When Sc5ZrN6 (C2/m) is calculated with r2SCAN, the elongation of the equilibrium shape is 1, the flatness of the equilibrium shape is 1, the share of the equilibrium shape on its main form of face is 67 %, the mean surface energy of the equilibrium shape is 1.43 J/m², the formation energy of a 5 nm particle is -2.026 eV per atom and the sphericity of the equilibrium shape is 0.81.
We ran r2SCANh on TlBi7Ga15IrO36 (P1) (remark: the magnetic order is undecided) and found that its largest atomic moment is 0.48 μB and its magnetisation is 0.03 T.